First-principles data

Formula & Space group & System & Theory & Remark & Substitution energy E$_{sub}$ [eV] \\
\hline
cubic CsRbSnI$_6$ & F$\bar{4}$3m, No. 216 & hafnium at the tin position, substitution level 1/4 & MACE-MPA-0 (machine-learned potential) & - & -3.04 \\
In3Ga2AlP6 & P1 & Hg substituting for In (site 1 of 2), 1 in 9 & GGA-PBEsol & - & 1.35 \\
HfZrSnSe6 & P3m1 & Sb substituting for Se (site 1 of 6), 1 in 24 & PBE+D3(BJ) & - & 1.44 \\
BiSbSeTe2 & P1 & Ge substituting for Bi (next to 1 Se and 5 Te), 1 in 6 & r²SCAN & doubtful: it includes the strain energy of another functional's geometry & 0.82 \\
orthorhombic Sc$_2$ZrAs$_2$S$_2$ & Pmmm, No. 47 & nitrogen at the sulfur position (next to 2 Sc and 2 Zr), substitution level 1/8 & GGA-PBEsol & - & 1.87 \\
Cd2MgZnTe4 & I-4 & Au substituting for Cd (site 2 of 2), 1 in 8 & MACE-MPA-0+D3(BJ) (machine-learned potential) & - & 1.04 \\
trigonal Cd$_2$ZnS$_2$Se & P3m1, No. 156 & gallium at the zinc position, substitution level 1/4 & PET-OMat-S (machine-learned potential) & - & 0.81 \\
cubic yttrium fluoride & Pm$\bar{3}$m, No. 221 & tin at the yttrium position, substitution level 1/8 & LAK & doubtful: it includes the strain energy of another functional's geometry & 8.03 \\
hexagonal Ti$_4$AlGeC$_2$ & P$\bar{6}$m2, No. 187 & mercury at the aluminum position, biaxially strained by -1.2% in the ordered crystal's own (0001) plane, 1 out of 4 & GGA-PBE & - & 0.66 \\
vanadium aluminum carbide MAX phase & P6$_3$/mmc, No. 194 & lead at the aluminum position, substitution level 1/8 & SevenNet-l3i5 (machine-learned potential) & - & 1.56 \\
monoclinic Sn$_2$SiS$_4$ & P2$_1$/c, No. 14 & antimony at the tin position (3-fold site), substitution level 1/8 & r²SCAN+rVV10 & doubtful: it includes the strain energy of another functional's geometry & 1.55 \\
θ-Al2O3 & C2/m & Cl substituting for O (site 2 of 3), 1 in 18 & MACE-MPA-0 (machine-learned potential) & - & 5.55 \\
tetragonal ordered Sn$_{0.25}$Si$_{0.75}$ & P$\bar{4}$m2, No. 115 & antimony at the tin position, substitution level 1/8 & MACE-MPA-0 (machine-learned potential) & - & 0.21 \\
monoclinic HfSiC$_2$ & Cm, No. 8 & gallium at the silicon position (site 1 of 4), substitution level 1/12 & GGA-PBEsol & - & 1.59 \\
SnGe & P63mc & As substituting for Ge, 1 in 18 & r²SCAN & doubtful & 0.20 \\
TaWS2Se2 & P3m1 & I substituting for Se (next to 3 W), 1 in 8 & PBE+D3(BJ) & - & 0.96 \\
hexagonal YAgO$_2$ & P6$_3$/mmc, No. 194 & mercury at the silver position, biaxially strained by +1.2% in the ordered crystal's own (0001) plane, 1 out of 8 & SevenNet-0 (machine-learned potential) & - & 0.00 \\
tetragonal hafnium carbide & I4/mmm, No. 139 & oxygen at the carbon position, (001)-oriented, in-plane biaxial strain of +0.5%, 1 of 16 sites doped & SevenNet-0 (machine-learned potential) & - & -3.91 \\
tetragonal strontium titanate & - & hafnium at the titanium position, substitution level 1/8 & PET-OMat-S (machine-learned potential) & - & -1.14 \\
trigonal In$_2$GaAs$_3$ & P3m1, No. 156 & antimony at the arsenic position (site 2 of 6), substitution level 1/18 & PET-OMAD-S (machine-learned potential) & - & 0.47 \\
orthorhombic HfSnO$_4$ & Cmmm, No. 65 & yttrium at the hafnium position, substitution level 1/4 & MACE-MPA-0 (machine-learned potential) & - & 2.36 \\
tetragonal Pb$_3$S$_2$Se & I4/mmm, No. 139 & phosphorus at the sulfur position, substitution level 1/10 & PET-MAD-S 1.6 (machine-learned potential) & - & 1.53 \\
AsSb3STe2Se3 & Cm & Ti substituting for Sb (next to 2 S, 2 Se and 1 Te), 1 in 9 & LDA & doubtful: it includes the strain energy of another functional's geometry & -1.55 \\
NaTl-type LiZn & Fd-3m & Ga substituting for Zn, 1 in 16 & GGA-PBEsol & doubtful: it includes the strain energy of another functional's geometry & -0.40 \\